Formula, Symmetry, Theory, Volume [Å³ per atom]
cubic zinc titanium fluoride (ZnTiF6), "Fm-3m, #225", PET-MAD-S 1.6 (machine-learned potential), 14.6